[r2SCAN+D3(BJ)] Bi3InTe6 (No. 160): formation energy = -0.29 eV/atom
[LDA] Zr2NbSe2Te4 (P3m1) (remark: doubtful: it includes the strain energy of another functional's geometry): formation energy = -0.87 eV/atom
[r2SCAN+rVV10] CrCs2I6In (No. 225) (remark: not the ground state; doubtful: it includes the strain energy of another functional's geometry): formation energy = -1.31 eV/atom
[r2SCAN] Hg2Li2P2Sr (No. 166): formation energy = -0.47 eV/atom
[PBE+U] CrO6SmTe (No. 163): formation energy = -2.53 eV/atom
[r2SCAN] LaYBiO2 (P4/mmm): formation energy = -2.96 eV/atom
[PBEsol] Co2Cu4Pt (No. 1): formation energy = 0.05 eV/atom
[r2SCAN] AlGa2N2P (No. 156): formation energy = -0.59 eV/atom